Simulation summary

compound, case, functional, shortest bonded Ce–F distance [Å], greatest distance from Ce to a bonded F atom [Å], minimum Ce–O(H2O) bond distance [Å], maximum Ce–O distance to coordinated water [Å]
[CeF4(H2O)3]− in water, "distorted capped trigonal prismatic, doublet", B3LYP-D4/C-PCM with no outer waters, 2.248, 2.307, 2.784, 2.942